Computed values

Q: What does r2SCAN-D4//ωB97X-D3(BJ) give for vapor-phase SiF2 insertion into a bond of SiH2I2 producing SiH2ISiF2I?
A: The ΔH of reaction at 298 K is -151.1 kJ mol⁻¹.

Task: estimate the r2SCAN with semicore states result for a Zn atom (bonded to 4 O at 1.94 to 1.99 Å) in In-Zn-O in the amorphous phase (In:Zn at. ratio 1:3) (defect-free, quenched sample 6) (remark: such values missed their lab check; a learned potential made the glass).
Answer: C_Q (e²qQ/h) of ⁶⁷Zn -10.7 MHz

Task: estimate the HSE06 hybrid DFT result for the Cl_P defect in indium monophosphide (neutral, Cl relaxed off the site, like an interstitial beside a vacancy) (remark: rough, as an atom is too loosely held to be harmonic).
Answer: on-site force constant of Cl along the softest direction 0.5 eV/Å², intermediate principal value of the onsite force-constant tensor Φii of the chlorine atom 3.1 eV/Å² and largest eigenvalue of the on-site force-constant matrix of Cl 7.0 eV/Å²

Q: What does ωB97M-V/C-PCM//B3LYP-D4 give for the aqueous cleavage of the Ge-Si bond of Ge(SiH3)(OH)2-SiH3 (a cluster model of SiGe) by water (6 further explicit waters, in pure water, direct path with no adduct) (remark: this method missed its lab check; in ωB97M-V/SMD it lies below a neighboring minimum, so is no barrier from that side)?
A: The free energy of the second transition state (2 hydrogen transfers) with respect to the isolated reactants at 25 °C is 147.6 kJ mol⁻¹.

Q: What does r2SCAN on r2SCAN+rVV10 geometries give for an isolated slab with 6 metal-atom layers built from bulk P42/nmc ZrO2 in the (110) orientation (indexed on a 3.6 × 3.6 × 5.2 Å cell, with 2 × (O replaced by 2 F) on each face per 26 Å² cell) (remark: not checked against measurements; the bare film is only metastable; it may have no barrier to the lower form; only metastable)?
A: The surface reaction energy for HF on the bare film, per O swapped for 2 F with H2O eliminated (negative if downhill) is -2.761 eV.

Task: estimate the RPBE//r2SCAN+rVV10 result for the reaction H2(g) + C2H5* → H* + C2H6(g) (exchange with a surface group; the molecule's H atom bonds to the surface group's C atom, and the rest of the molecule stays on the surface) at a surface Al atom on AlN(0001) surface with spectator H adatoms away from the reaction site (H on three top atoms in four, a neighbouring Al bears H, 1.00 nm² cell) (remark: not checked against measurements).
Answer: reaction energy ΔE, separated reactants → separated products -0.37 eV and ΔE_rxn from the separated reactants to the separated products, at the most favourable site found -0.53 eV

Task: estimate the r2SCAN with semicore states result for an O atom (bonded to 2 In and 2 Zn at 1.96 to 2.26 Å) in amorphous In-Ga-Zn oxide (In:Ga:Zn = 2:1:2) (defect-free, quenched sample 5) (remark: such values missed their lab check; a learned potential made the glass).
Answer: C_Q (e²qQ/h) of ¹⁷O -3.03 MHz

Task: estimate the r2SCAN meta-GGA result for Cl_S–C_S in 2H-moly disulfide (P63/mmc) (2H polytype, at the measured lattice, charge 0, C3v symmetry, local vibrational mode: the highest of 2, 2-fold degenerate).
Answer: fraction of the mode's kinetic energy localized on the defect's C atom 0.93

Task: estimate the RPBE on r2SCAN geometries result for the Ga PKA in InGaAs2 (CuAu-ordered zinc blende structure, bonded to 4 As, 144-atom cell at 0 K, kicked along [0.79 -1 -0.08], 30° from pointing at a bonded neighbour, on a line that passes 0.6 Å from the Ga atom 4.1 Å ahead, one trajectory after a recoil of 13.1 eV) (remark: not checked against measurements).
Answer: maximum potential energy along the trajectory relative to the perfect crystal 9.15 eV

Task: estimate the harmonic transition-state theory on optB88-vdW//rev-vdW-DF2 result for the dissociation of adsorbed Ir(cod)(Cp) into adsorbed Ir(cyclo[CCH2CH2CHCHCH2CH2CH])(Cp) and adsorbed H on Ir(211) (cod: 1,5-cyclooctadiene) (remark: the same calculation in rev-vdW-DF2 missed its lab check on barriers; an adsorbate's ring lies on the surface, and has nearly left its metal; the barrier may be far too high, as the path may not begin at the reactant's lowest pose).
Answer: 200 °C forward rate constant, log10(k/s⁻¹) 2.2, 300 °C forward rate constant, log10(k/s⁻¹) 4.1 and 400 °C forward rate constant, log10(k/s⁻¹) 5.4

Q: What does r2SCAN+rVV10 give for the etch reaction InF3(s) + 2 H2O(g) → InF(OH)2(g) + 2 HF(g) of bulk InF3 crystal (R-3c)?
A: The overall reaction energy, normalized per atom removed is 4.18 eV.

Task: estimate the RPBE on rescaled r2SCAN geometries result for cleavage through a sheet of Fe on Ru sites in the (0001) plane of Ru (P63/mmc) (3.95 Fe per nm² or 1 per 4 primitive cells of the plane, neutral cell, cut between atomic planes 2.13 Å apart) (remark: the same calculation in r2SCAN missed its lab check).
Answer: change in relaxed work of separation per Fe atom (bulk-to-surface segregation energy, negative if embrittling) -0.30 eV and relative change in relaxed work of separation with respect to the pure crystal -3.8 %

Q: What does r2SCAN meta-GGA give for the Ru_Ge defect in rutile germanium(IV) oxide (P42/mnm) (net spin 2 μB at charge 0 and 1 μB at charge -1) (remark: such barriers missed their lab check, and real ones can be far lower)?
A: The height of the crossing point above the initial-state minimum in the configuration coordinate diagram, electron capture at q = 0 is 0.07 eV, the Marcus electron-capture barrier, q = 0 is 0.07 eV, the classical hole capture barrier at charge -1 from the configuration coordinate diagram is 0.93 eV and the Eb (Marcus), hole capture, q = -1 is 0.93 eV.

Task: estimate the DD-r2SCAN result for Si on Ga's site next to a vacancy of In in InGaZnO4 (P2/m) (with its cations ordered, on the In site with 6 O neighbours at a mean 2.19 Å, net spin 1 μB at charge -1 and 0 μB at charge -2) (remark: such values missed their lab check).
Answer: photoluminescence linewidth at 0 K for recombination of a conduction-band electron with the defect in charge state -1 0.52 eV and emission linewidth at 0 K for hole capture by the -2 charge state 0.47 eV

Q: What does rev-vdW-DF2 give for the reaction MoCp(CO)2(NO)* → Mo(cyclo[CCHCHCHCH])(CO)2(NO)* + H* on Mo(321) precovered with 10.8 H per nm² (1.67 nm² cell) (remark: this method missed its lab check on clean surfaces' barriers)?
A: The transition-state energy relative to the gas-phase reactant is -3.31 eV and the transition-state energy relative to that on the clean surface, both referenced to the gas phase is 1.83 eV.

Q: What does r2SCAN with semicore states give for an O atom (bonded to 2 In and 1 Ga at 1.85 to 2.12 Å) in amorphous In-Ga-Zn-O (In:Ga:Zn = 1:2:1) (defect-free, quenched sample 5) (remark: such values missed their lab check; a learned potential made the glass)?
A: The C_Q (e²qQ/h) of ¹⁷O is -3.48 MHz.

Q: What does r2SCAN meta-GGA give for an O atom (bonded to 2 In and 1 Ga; 3.74 Å from the defect) at an O vacancy (charge +2; the missing O was bonded to 4 In; nearest metals In at 2.0 Å, In at 2.3 Å, In at 2.3 Å, In at 2.4 Å and Ga at 3.8 Å) in amorphous In-Ga-Zn oxide (In:Ga:Zn = 2:3:1) (remark: such values missed their lab check; a learned potential made the glass; includes a lasting rearrangement of the glass)?
A: The C_Q (e²qQ/h) of ¹⁷O is 6.04 MHz and the quadrupole asymmetry parameter η is 0.22.

Q: What does RPBE//rev-vdW-DF2 give for Rh(CH2CHCH2)3* dissociation to Rh(CH2CHCH2)2(CH2CHCH)* + H* on CH2CHCH2/Rh(211) with 2.2 CH2CHCH2 species/nm² (1.78 nm² cell) (remark: the reactant is unbound in this method, so this means little)?
A: The activation energy from the adsorbed reactant is 0.17 eV.

Q: What does LAK on r2SCAN geometries give for an O atom (bonded to 1 In and 3 Zn; 3.32 Å from the defect) at an O vacancy holding two H (charge +2; as one H on metal and a hydroxyl; the missing O was bonded to 2 In and 2 Zn; nearest metals Zn at 1.9 Å, In at 2.4 Å, Zn at 2.7 Å, In at 2.7 Å and Zn at 3.1 Å) in In-Zn-O in the amorphous phase (In:Zn at. ratio 1:2) (remark: such values missed their lab check; a learned potential made the glass)?
A: The C_Q (e²qQ/h) of ¹⁷O is -2.35 MHz.

Q: What does PBEsol on r2SCAN geometries give for interstitial Cr diffusion in nickel monosilicide (Pnma) (axes b < a < c)?
A: The magnetic moment of Cr at the transition state is 1.58 μB.

Q: What does HSE06 (partly with r2SCAN force constants) + T-matrix and Boltzmann transport give for the Pd_Mg defect in magnesium monoxide (neutral, 2 unpaired electrons, 1e20 defects/cm³) (remark: the same calculation in r2SCAN missed its lab check; leaves out scattering by the defect's spin or reorientation)?
A: The average inverse phonon lifetime due to defects at 2 THz is 1.4 ns⁻¹, the average inverse phonon lifetime due to defects at 3 THz is 10 ns⁻¹, the average inverse phonon lifetime due to defects at 4 THz is 78 ns⁻¹, the average inverse phonon lifetime due to defects at 6 THz is 130 ns⁻¹, the average inverse phonon lifetime due to defects at 8 THz is 46 ns⁻¹ and the average inverse phonon lifetime due to defects at 12 THz is 100 ns⁻¹.

Task: estimate the LAK on r2SCAN geometries result for an O atom (bonded to 2 In and 2 Ga; 2.99 Å from the defect) at interstitial H (charge +1; as a hydroxyl; nearest metals Ga at 2.5 Å, In at 2.7 Å, In at 2.7 Å, Ga at 2.8 Å and In at 3.1 Å) in amorphous In-Ga oxide (In:Ga = 1:1) (remark: such values missed their lab check; a learned potential made the glass; the sign means little, as η is near 1).
Answer: C_Q (e²qQ/h) of ¹⁷O -2.58 MHz

Q: What does one-shot HSE06 on r2SCAN+rVV10 orbitals and geometries give for an isolated slab with 6 metal-atom layers built from bulk P42/nmc ZrO2 in the (101) orientation (indexed on a 3.6 × 3.6 × 5.2 Å cell, bare, doped with 1 Be for Zr and 1 O vacancy per 45 Å² cell, dopants in the outermost cation layer) (remark: the same calculation in r2SCAN+rVV10 missed its lab check; the doped film is only metastable with the dopants in the middle)?
A: The E(Be at site) − E(Be at mid-film), negative if favorable is -1.569 eV per Be.

Task: estimate the RPBE result for Cu diffusion along the coincidence interface of Ru(0001) with Si-terminated 3C-SiC(111) (matched at 4:3 surface cells, rotated by 30°, SiC strained by 1.4% and 1.4%) (remark: the same calculation in r2SCAN missed its lab check; an idealized interface).
Answer: migration energy of the substitutional copper–ruthenium vacancy complex along [2-1-10] 1.71 eV and migration energy of the substitutional copper–ruthenium vacancy complex along [01-10] 1.71 eV